First-principles data

| Crystal | Case | Functional | Remark | Initial-state O 1s core-level binding energy shift relative to the O average in the defect-free film [eV] | Initial-state O 1s core-level shift (CLS) from the same atom's binding energy in the pristine structure [eV] |
|---|---|---|---|---|---|
| a-InGaZnO₄ (cooling rate 270 K/ps) | O atom (bonded to 1 In and 2 Ga; to 2 Ga without the defect; 2.81 Å from the defect) at an O vacancy holding one H (charge +1; as H on metal; the missing O was bonded to 1 In and 2 Ga; nearest metals Ga at 1.8 Å, Ga at 2.0 Å, In at 2.5 Å, In at 3.2 Å and Zn at 3.2 Å) | r²SCAN | not checked against measurements; a learned potential made the glass; includes a lasting rearrangement of the glass; without the cell's charged background, about 0.2 eV higher per unit of positive charge; with the core hole its sign may differ | 0.07 | -0.14 |